First-principles data

We ran r²SCAN+rVV10 on Ag4GeTe3 [Cc] and found that its single-crystal elastic constant C46 is -3.2 GPa.